YMgRh2IrZn (Cmc2_1)
functional: r2SCAN
density: 9.52 g/cm³
energy above competing phases: 75 meV/atom
cohesive energy: 4.79 eV/atom
states at Fermi level: 0.69 per eV per atom

ZnZrTe3 (Pnma)
functional: r²SCAN+rVV10
density: 6.03 g/cm³
energy above competing phases: 47 meV/atom
cohesive energy: 3.84 eV/atom
states at Fermi level: 0.05 per eV per atom

MgVCr2C2 (P6_3/mmc)
functional: r2SCAN
density: 4.90 g/cm³
energy above competing phases: 36 meV/atom
cohesive energy: 4.93 eV/atom
states at Fermi level: 0.36 per eV per atom

V2FeIr (P-3c1)
functional: r2SCAN
density: 10.99 g/cm³
energy above competing phases: 79 meV/atom
cohesive energy: 5.64 eV/atom
states at Fermi level: 0.74 per eV per atom

CaNi5N4 (P-1)
functional: r2SCAN
density: 5.26 g/cm³
energy above competing phases: 86 meV/atom
cohesive energy: 4.60 eV/atom
states at Fermi level: 0.40 per eV per atom

Ni3SnTe4 (P6_3/mmc)
functional: r²SCAN+rVV10
density: 7.81 g/cm³
energy above competing phases: -6 meV/atom
cohesive energy: 3.80 eV/atom
states at Fermi level: 0.44 per eV per atom

Sc3InN4 (P-3m1)
functional: r2SCAN
density: 5.43 g/cm³
energy above competing phases: 51 meV/atom
cohesive energy: 5.81 eV/atom

LaCu2O4 (C2/c)
functional: r²SCAN+U
density: 6.49 g/cm³